| crystal | space group | method | result |
|---|---|---|---|
| Co2 Sc1 Ti1 | P4/mmm | r2SCAN meta-GGA | permittivity at 633 nm (ε1) 12; permittivity at 633 nm (ε2) 19 |
| BaSF | C2/m | r2SCAN meta-GGA | distance to the next valence band 0.22 eV |
| Na4AgVCl8 | Cmmm | r²SCAN+U+rVV10 | net magnetic moment 0.00 μB per atom |
| As4 Ba2 La1 Pa1 | P2/m | r²SCAN+rVV10 | hole mass (at 14° from [101]) 0.27 m_e; hole mass (along b) 0.51 m_e; hole mass (at 12° from [10−1]) 0.82 m_e |
| Fe1 In1 Rh1 Ti1 | F-43m | r2SCAN meta-GGA | density 8.81 g/cm³ |
| Co4 Nb1 Ru1 | F-43m | r2SCAN meta-GGA | plasma frequency 3.13 eV; rms Fermi velocity 2.54 ×10⁵ m/s; resistivity times mean free path 14.4 ×10⁻¹⁶ Ω m²; spin polarisation of current 48 % |
| ScHf2Zn2 | Cmcm | r2SCAN meta-GGA | field gradient Vzz (Sc) -2.26 ×10²¹ V/m²; field gradient's asymmetry (Sc) 0.46; quadrupole coupling size (Sc) 12.0 MHz; highest NQR line (Sc) 2.52 MHz |
| N3 Zn1 Zr6 | P2_1/m | r2SCAN meta-GGA | elastic constant (C46) -1.4 GPa |
| C4H8Cl2N8Zn | P-1 | r²SCAN+rVV10 | distance to the next valence band 0.02 eV |
| Cs1 F9 Pu3 | Amm2 | r2SCAN meta-GGA | mean electron effective mass 13.00 electron masses |
| Ni1 P1 S3 | R-3 | r²SCAN+rVV10 shifted to the HSE06 gap | refractive index at long wavelengths 2.64; electronic permittivity 6.99; refractive index at 589 nm 2.86; birefringence at long wavelengths 0.490; birefringence at 589 nm 0.643; Abbe number 8.2 |
| La1 S6 Y5 | C2/m | r2SCAN meta-GGA | nearest neighbours (Y–S) 2.71 Å; nearest neighbours (La–S) 2.87 Å |
| Br4 Rb1 Sn1 Tl1 | I4mm | r²SCAN+rVV10 shifted to the HSE06 gap | refractive index at 589 nm (across c) 2.31; refractive index at 589 nm (along c) 2.25 |
| Ca5Bi3F | I4/mcm | r²SCAN+rVV10 | volume 28.6 Å³ per atom |
| Cd4 Mg1 O5 | I4/m | r2SCAN meta-GGA | gap slope with pressure 17.7 meV/GPa; theoretical gap slope with log volume -2.64 eV; theoretical least direct gap slope with log volume -4.00 eV; hydrostatic bulk modulus 149 GPa |
| Ni2 Zr3 | P4/mbm | r2SCAN meta-GGA | resistivity times mean free path along worst axis 25.0 ×10⁻¹⁶ Ω m² |